r²SCAN gives a Zn atom (bonded to 5 O; 3.67 Å from the defect) at an O vacancy holding one H (charge +1; as H on metal; the missing O was bonded to 2 In and 1 Ga; nearest metals In at 2.0 Å, In at 2.4 Å, Ga at 2.4 Å, Ga at 3.2 Å and Zn at 3.5 Å) in amorphous 3:1:2 indium-gallium-zinc oxide (remark: not checked against measurements; a learned potential made the glass; without the cell's charged background, about 0.2 eV higher per unit of positive charge; with the core hole its sign may differ) a Zn 1s BE shift (initial state only) vs. mean Zn BE of the defect-free film of 0.03 eV and a Zn 1s binding energy shift in the initial-state approximation, relative to the same atom without the defect of 0.00 eV.
r²SCAN predicts that a Zn atom (bonded to 4 O; 2.89 Å from the defect) at an O vacancy holding two H (charge 0; as two H on metals; the missing O was bonded to 2 Ga and 1 Zn; nearest metals Ga at 1.7 Å, Ga at 1.9 Å, Zn at 3.4 Å, In at 3.9 Å and Ga at 4.1 Å) in reduced-density amorphous InGaZnO4 (ρ = 5.24 g cm⁻³) (remark: not checked against measurements; a learned potential made the glass; with the core hole its sign may differ) has a Zn 1s BE shift (initial state only) vs. mean Zn BE of the defect-free film of 0.31 eV and a Zn 1s binding energy shift in the initial-state approximation, relative to the same atom without the defect of 0.13 eV.
r²SCAN gives a Zn atom (bonded to 4 O; 2.44 Å from the defect) at interstitial H (charge +1; as a hydroxyl; nearest metals Zn at 2.4 Å, Ga at 2.6 Å, Ga at 2.6 Å, Zn at 2.8 Å and Zn at 2.8 Å) in amorphous ternary oxide containing gallium and zinc in a mole ratio of 5 to 1 (remark: not checked against measurements; a learned potential made the glass; without the cell's charged background, about 0.2 eV higher per unit of positive charge; with the core hole its sign may differ) a Zn 1s BE shift (initial state only) vs. mean Zn BE of the defect-free film of 0.25 eV and a Zn 1s binding energy shift in the initial-state approximation, relative to the same atom without the defect of 0.55 eV.
r²SCAN gives a Zn atom (bonded to 3 O; to 4 O without the defect; 3.43 Å from the defect) at interstitial H (charge -1; as a hydroxyl; nearest metals Zn at 2.4 Å, Ga at 2.5 Å, Zn at 2.6 Å, In at 2.8 Å and In at 3.0 Å) in amorphous In-Ga-Zn oxide (In:Ga:Zn = 5:1:6) (remark: not checked against measurements; a learned potential made the glass; it may ionize in a larger cell; metals trap two of the electrons, and in HSE06 such forms are almost never as stable as charge +1; without the cell's charged background, about 0.2 eV higher per unit of positive charge; with the core hole its sign may differ) a Zn 1s BE shift (initial state only) vs. mean Zn BE of the defect-free film of 0.71 eV and a Zn 1s binding energy shift in the initial-state approximation, relative to the same atom without the defect of 0.51 eV.
r²SCAN predicts that a Zn atom (bonded to 4 O; 3.31 Å from the defect) at an O vacancy (charge 0; the missing O was bonded to 2 Ga and 2 Zn; nearest metals Ga at 1.6 Å, Ga at 1.7 Å, Zn at 2.6 Å, Zn at 2.8 Å and Zn at 3.3 Å) in amorphous ternary oxide containing gallium and zinc in a mole ratio of 1 to 2 (remark: not checked against measurements; a learned potential made the glass; includes a lasting rearrangement of the glass; with the core hole its sign may differ) has a Zn 1s BE shift (initial state only) vs. mean Zn BE of the defect-free film of -0.02 eV and a Zn 1s binding energy shift in the initial-state approximation, relative to the same atom without the defect of -0.05 eV.
r²SCAN gives a Zn atom (bonded to 4 O; 3.04 Å from the defect) at an O vacancy (charge +2; the missing O was bonded to 3 In and 1 Ga; nearest metals In at 2.2 Å, Ga at 2.2 Å, In at 2.4 Å, In at 2.7 Å and Zn at 3.0 Å) in amorphous 4:1:1 indium-gallium-zinc oxide (remark: not checked against measurements; a learned potential made the glass; includes a lasting rearrangement of the glass; without the cell's charged background, about 0.2 eV higher per unit of positive charge; with the core hole its sign may differ) a Zn 1s BE shift (initial state only) vs. mean Zn BE of the defect-free film of 0.35 eV and a Zn 1s binding energy shift in the initial-state approximation, relative to the same atom without the defect of 0.18 eV.
r²SCAN predicts that a Zn atom (bonded to 4 O; 2.89 Å from the defect) at interstitial H (charge -1; as a hydroxyl; nearest metals Zn at 2.4 Å, In at 2.6 Å, Zn at 2.6 Å, In at 2.7 Å and Zn at 2.9 Å) in amorphous 5:1:3 indium-gallium-zinc oxide (remark: not checked against measurements; a learned potential made the glass; it may ionize in a larger cell; metals trap two of the electrons, and in HSE06 such forms are almost never as stable as charge +1; includes a lasting rearrangement of the glass; without the cell's charged background, about 0.2 eV higher per unit of positive charge; with the core hole its sign may differ) has a Zn 1s BE shift (initial state only) vs. mean Zn BE of the defect-free film of -0.03 eV and a Zn 1s binding energy shift in the initial-state approximation, relative to the same atom without the defect of 0.11 eV.
r²SCAN gives a Zn atom (bonded to 5 O; 3.51 Å from the defect) at an O vacancy holding one H (charge -1; as H on metal; the missing O was bonded to 3 In and 1 Zn; nearest metals Zn at 1.9 Å, In at 2.2 Å, In at 2.2 Å, In at 2.8 Å and Zn at 3.5 Å) in amorphous In-Ga-Zn oxide (In:Ga:Zn = 2:1:1) (remark: not checked against measurements; a learned potential made the glass; it may ionize in a larger cell; metals trap two of the electrons, and in HSE06 such forms are almost never as stable as charge +1; without the cell's charged background, about 0.2 eV higher per unit of positive charge; with the core hole its sign may differ) a Zn 1s BE shift (initial state only) vs. mean Zn BE of the defect-free film of -0.14 eV and a Zn 1s binding energy shift in the initial-state approximation, relative to the same atom without the defect of 0.07 eV.
r²SCAN gives a Zn atom (bonded to 4 O; 3.16 Å from the defect) at an O vacancy holding one H (charge +1; as H on metal; the missing O was bonded to 1 Ga and 3 Zn; nearest metals Ga at 1.7 Å, Zn at 1.9 Å, Zn at 2.5 Å, Zn at 2.6 Å and Zn at 3.2 Å) in amorphous 1:1:4 indium-gallium-zinc oxide (remark: not checked against measurements; a learned potential made the glass; includes a lasting rearrangement of the glass; without the cell's charged background, about 0.2 eV higher per unit of positive charge; with the core hole its sign may differ) a Zn 1s BE shift (initial state only) vs. mean Zn BE of the defect-free film of 0.29 eV and a Zn 1s binding energy shift in the initial-state approximation, relative to the same atom without the defect of -0.12 eV.
r²SCAN gives a Zn atom (bonded to 4 O; 2.77 Å from the defect) at an O vacancy holding one H (charge +1; as H on metal; the missing O was bonded to 2 In and 2 Zn; nearest metals In at 1.9 Å, Zn at 2.5 Å, In at 2.6 Å, Zn at 3.0 Å and Zn at 3.4 Å) in amorphous 1:1:2 indium-gallium-zinc oxide (remark: not checked against measurements; a learned potential made the glass; without the cell's charged background, about 0.2 eV higher per unit of positive charge; with the core hole its sign may differ) a Zn 1s BE shift (initial state only) vs. mean Zn BE of the defect-free film of 0.56 eV and a Zn 1s binding energy shift in the initial-state approximation, relative to the same atom without the defect of 0.30 eV.
r²SCAN gives a Zn atom (bonded to 4 O; 3.11 Å from the defect) at an O vacancy holding two H (charge 0; as two H on metals; the missing O was bonded to 1 In and 3 Zn; nearest metals Zn at 2.1 Å, Zn at 2.1 Å, Zn at 2.3 Å, In at 2.3 Å and Zn at 3.2 Å) in amorphous ternary oxide containing indium and zinc in a mole ratio of 1 to 3 (remark: not checked against measurements; a learned potential made the glass; with the core hole its sign may differ) a Zn 1s BE shift (initial state only) vs. mean Zn BE of the defect-free film of 0.02 eV and a Zn 1s binding energy shift in the initial-state approximation, relative to the same atom without the defect of -0.07 eV.
r²SCAN gives a Zn atom (bonded to 5 O; 2.54 Å from the defect) at interstitial H (charge -1; as a hydroxyl; nearest metals Zn at 2.4 Å, Zn at 2.5 Å, Zn at 2.5 Å, Zn at 2.5 Å and Zn at 2.6 Å) in amorphous In-Zn oxide (In:Zn = 1:5) (remark: not checked against measurements; a learned potential made the glass; it may ionize in a larger cell; metals trap two of the electrons, and in HSE06 such forms are almost never as stable as charge +1; without the cell's charged background, about 0.2 eV higher per unit of positive charge; with the core hole its sign may differ) a Zn 1s BE shift (initial state only) vs. mean Zn BE of the defect-free film of -0.02 eV and a Zn 1s binding energy shift in the initial-state approximation, relative to the same atom without the defect of -0.16 eV.
r²SCAN gives a Zn atom (neighbours O at 1.87, 1.95, 1.96 and 1.97 Å; nearest metal Zn at 3.02 Å) in amorphous ternary oxide containing gallium and zinc in a mole ratio of 1 to 1 (pristine structure from quench run 1) (remark: not checked against measurements; a learned potential made the glass) a Zn 1s BE shift (initial state only) vs. mean Zn BE of the defect-free film of -0.34 eV.
r²SCAN predicts that a Zn atom (bonded to 3 O and 1 H; to 4 O without the defect; 1.75 Å from the defect) at an O vacancy holding two H (charge 0; as two H on metals; the missing O was bonded to 4 Zn; nearest metals Zn at 1.7 Å, Zn at 1.8 Å, Zn at 2.8 Å, Zn at 2.9 Å and Zn at 3.7 Å) in amorphous Ga-Zn oxide (Ga:Zn = 1:5) (remark: not checked against measurements; a learned potential made the glass; with the core hole its sign may differ) has a Zn 1s BE shift (initial state only) vs. mean Zn BE of the defect-free film of 0.69 eV and a Zn 1s binding energy shift in the initial-state approximation, relative to the same atom without the defect of 0.67 eV.
r²SCAN gives a Zn atom (neighbours O at 2.04, 2.04, 2.06, 2.25 and 2.30 Å; nearest metal In at 3.01 Å; 2.76 Å from the defect) at interstitial H (charge +1; as a hydroxyl; nearest metals Zn at 2.4 Å, In at 2.7 Å, In at 2.7 Å, Zn at 2.8 Å and In at 2.9 Å) in amorphous In-Zn oxide (In:Zn = 2:1) (remark: not checked against measurements; a learned potential made the glass; includes a lasting rearrangement of the glass; without the cell's charged background, about 0.2 eV higher per unit of positive charge; with the core hole its sign may differ) a Zn 1s BE shift (initial state only) vs. mean Zn BE of the defect-free film of 0.10 eV and a Zn 1s binding energy shift in the initial-state approximation, relative to the same atom without the defect of -0.24 eV.
r²SCAN predicts that a Zn atom (bonded to 6 O; to 5 O without the defect; 3.15 Å from the defect) at an O vacancy holding one H (charge -1; as H on metal; the missing O was bonded to 2 In and 1 Zn; nearest metals In at 1.6 Å, In at 2.1 Å, In at 2.2 Å, Zn at 2.6 Å and Zn at 3.1 Å) in amorphous 3:1:1 indium-gallium-zinc oxide (remark: not checked against measurements; a learned potential made the glass; it may ionize in a larger cell; metals trap two of the electrons, and in HSE06 such forms are almost never as stable as charge +1; without the cell's charged background, about 0.2 eV higher per unit of positive charge; with the core hole its sign may differ) has a Zn 1s BE shift (initial state only) vs. mean Zn BE of the defect-free film of -0.23 eV and a Zn 1s binding energy shift in the initial-state approximation, relative to the same atom without the defect of -0.02 eV.
r²SCAN gives a Zn atom (bonded to 4 O; to 5 O without the defect; 2.26 Å from the defect) at an O vacancy holding two H (charge +2; as one H on metal and a hydroxyl; the missing O was bonded to 1 In and 2 Zn; nearest metals Zn at 1.9 Å, In at 2.2 Å, Zn at 2.4 Å, In at 3.1 Å and Zn at 3.6 Å) in amorphous 2:1:3 indium-gallium-zinc oxide (remark: not checked against measurements; a learned potential made the glass; without the cell's charged background, about 0.2 eV higher per unit of positive charge; with the core hole its sign may differ) a Zn 1s BE shift (initial state only) vs. mean Zn BE of the defect-free film of 0.09 eV and a Zn 1s binding energy shift in the initial-state approximation, relative to the same atom without the defect of 0.86 eV.
r²SCAN gives a Zn atom (bonded to 4 O; 3.34 Å from the defect) at interstitial H (charge -1; as H on metal; nearest metals In at 1.9 Å, In at 2.1 Å, In at 3.0 Å, Zn at 3.3 Å and Ga at 3.6 Å) in amorphous In-Ga-Zn oxide (In:Ga:Zn = 4:2:3) (remark: not checked against measurements; a learned potential made the glass; usually not the lowest form at this charge; without the cell's charged background, about 0.2 eV higher per unit of positive charge; with the core hole its sign may differ) a Zn 1s BE shift (initial state only) vs. mean Zn BE of the defect-free film of 0.18 eV and a Zn 1s binding energy shift in the initial-state approximation, relative to the same atom without the defect of -0.07 eV.
r²SCAN predicts that a Zn atom (bonded to 4 O; 3.50 Å from the defect) at an O vacancy holding two H (charge 0; as two H on metals; the missing O was bonded to 2 In and 1 Zn; nearest metals Zn at 1.9 Å, In at 2.0 Å, In at 2.1 Å, In at 3.1 Å and In at 3.4 Å) in amorphous ternary oxide containing indium and zinc in a mole ratio of 1 to 1 (remark: not checked against measurements; a learned potential made the glass; includes a lasting rearrangement of the glass; with the core hole its sign may differ) has a Zn 1s BE shift (initial state only) vs. mean Zn BE of the defect-free film of 0.21 eV and a Zn 1s binding energy shift in the initial-state approximation, relative to the same atom without the defect of 0.03 eV.
r²SCAN gives a Zn atom (bonded to 3 O and 1 H; to 4 O without the defect; 1.94 Å from the defect) at an O vacancy holding one H (charge +1; as H on metal; the missing O was bonded to 1 In, 1 Ga and 1 Zn; nearest metals Ga at 1.8 Å, Zn at 1.9 Å, In at 2.2 Å, In at 3.5 Å and Ga at 3.5 Å) in amorphous 2:1:2 indium-gallium-zinc oxide (remark: not checked against measurements; a learned potential made the glass; without the cell's charged background, about 0.2 eV higher per unit of positive charge; with the core hole its sign may differ) a Zn 1s BE shift (initial state only) vs. mean Zn BE of the defect-free film of 0.75 eV and a Zn 1s binding energy shift in the initial-state approximation, relative to the same atom without the defect of 1.08 eV.
r²SCAN predicts that a Zn atom (bonded to 3 O and 1 H; to 4 O without the defect; 1.69 Å from the defect) at an O vacancy holding one H (charge -1; as H on metal; the missing O was bonded to 2 Ga and 1 Zn; nearest metals Ga at 1.3 Å, Ga at 2.0 Å, Zn at 2.1 Å, Ga at 3.1 Å and Ga at 3.3 Å) in amorphous Ga-Zn oxide (Ga:Zn = 2:1) (remark: not checked against measurements; a learned potential made the glass; metals trap two of the electrons, and in HSE06 such forms are almost never as stable as charge +1; without the cell's charged background, about 0.2 eV higher per unit of positive charge; with the core hole its sign may differ) has a Zn 1s BE shift (initial state only) vs. mean Zn BE of the defect-free film of 0.82 eV and a Zn 1s binding energy shift in the initial-state approximation, relative to the same atom without the defect of 0.52 eV.
r²SCAN gives a Zn atom (bonded to 5 O and 1 H; to 6 O without the defect; 1.87 Å from the defect) at an O vacancy holding one H (charge -1; as H on metal; the missing O was bonded to 1 Ga and 3 Zn; nearest metals Ga at 1.6 Å, Zn at 1.6 Å, Ga at 2.0 Å, Ga at 3.2 Å and Ga at 3.3 Å) in amorphous 1:3:2 indium-gallium-zinc oxide (remark: not checked against measurements; a learned potential made the glass; it may ionize in a larger cell; metals trap two of the electrons, and in HSE06 such forms are almost never as stable as charge +1; without the cell's charged background, about 0.2 eV higher per unit of positive charge; with the core hole its sign may differ) a Zn 1s BE shift (initial state only) vs. mean Zn BE of the defect-free film of 0.10 eV and a Zn 1s binding energy shift in the initial-state approximation, relative to the same atom without the defect of 0.56 eV.